Calculated properties

At the r2SCAN level, FePt2Cu intermetallic in No. 139 shows a net spin moment of 1.01 μB/atom.